Computed values

[r²SCAN ΔSCF on r²SCAN+rVV10 geometries] clean Ta(110) surface, Si atom (in SiH; bonded to H, and to 4 Ta of the surface) of reacted SiH4 (split into SiH (on Ta) and 3 × H (on Ta)), areal coverage of 0.81 per square nanometer (remark: its lab check passed, but had no case like this; other products may be lower): Si 2p3/2 core-level binding energy relative to EF (calibrated against one experimental peak) = 98.22 eV
[PBEsol ΔSCF on r²SCAN+rVV10 geometries] (110) face of silicon whose topmost atoms each carry a single hydrogen atom, surface Si atom (bonded to 2 Si, and to 2 Cl of the adsorbate; 1.2 Å above the adsorbate-free surface's top heavy atom) beside reacted Cl2 (split into 2 × Cl (on Si)), areal coverage of 0.80 per square nanometer (remark: other products may be lower): binding energy Eb of the silicon 2p3/2 level with respect to the vacuum level of the surface without adsorbates (calibrated to one measured line) = 105.98 eV, Si 2p3/2 BE shift from the substrate signal = 1.95 eV
[r²SCAN ΔSCF on r²SCAN+rVV10 geometries] adsorbate-free (100) surface of Si0.5Ge0.5 with p(2×2)-ordered tilted dimers, surface Si atom (bonded to Si and Ge, and to 2 O of the adsorbate; 0.8 Å below the adsorbate-free surface's top heavy atom) beside reacted RuO4 (split into ORu (on Ge and Si), 2 × O (on Ge and Si) and O (on Si)), areal coverage of 0.82 per square nanometer (remark: its lab check passed, but had no case like this; one random arrangement of the alloy; other products may be lower): binding energy Eb of the silicon 2p3/2 level with respect to the vacuum level of the surface without adsorbates (calibrated to one measured line) = 104.73 eV, Si 2p3/2 BE shift from the substrate signal = 0.52 eV, initial-state term of ΔEB(Si 2p3/2) relative to the substrate line = -0.05 eV, final-state contribution to the Si 2p3/2 core-level shift relative to the substrate peak = 0.57 eV
[r²SCAN ΔSCF on r²SCAN+rVV10 geometries] α-cristobalite SiO2(101) with 4.9 single silanols per nm², Si atom (in C5H14OSbSeSi; bonded to 3 C and Se) of the adsorbed product of the step O-Sb(OEt)2* + Se(SiMe3)2 → O-Sb(OEt)(Se(SiMe3))* + SiMe3(OEt) (earlier: Sb(OEt)3 binds at O-H and loses OEt as EtOH), coverage 0.61 per nm² (remark: its lab check passed, but had no case like this; the product may have lower forms; less sure, as electrons probably drifted into a level that the hole pulls down): binding energy Eb of the silicon 2p3/2 level with respect to the vacuum level of the surface without adsorbates (calibrated to one measured line) = 106.05 eV, Si 2p3/2 BE shift from the substrate signal = -2.59 eV, final-state contribution to the Si 2p3/2 core-level shift relative to the substrate peak = -0.79 eV
[PBEsol ΔSCF on r²SCAN+rVV10 geometries] TiSi2(001) (Strukturbericht C54, clean surface), surface Si atom (bonded to 2 Si and 4 Ti, and to C of the adsorbate; 0.2 Å above the adsorbate-free surface's top heavy atom) beside intact adsorbed CH3, areal coverage of 0.64 per square nanometer (remark: its lab check passed, but had no case like this; the thin slab distorts; the surface is metastable, as it has a lower form): Si 2p3/2 core-level binding energy relative to EF (calibrated against one experimental peak) = 99.56 eV, Si 2p3/2 BE shift from the substrate signal = 0.40 eV
[PBEsol ΔSCF on r²SCAN+rVV10 geometries] bare (0001) β-Si3N4, surface Si atom (bonded to 3 N, and to O of the adsorbate; 0.2 Å below the adsorbate-free surface's top heavy atom) beside reacted Mo(CO)6 (split into C5MoO5 (on N and Si) and CO (on N and Si)), areal coverage of 0.67 per square nanometer (remark: its lab check passed, but had no case like this; the surface is metastable, as it has a lower form; other products may be lower): binding energy Eb of the silicon 2p3/2 level with respect to the vacuum level of the surface without adsorbates (calibrated to one measured line) = 107.90 eV, Si 2p3/2 BE shift from the substrate signal = 1.17 eV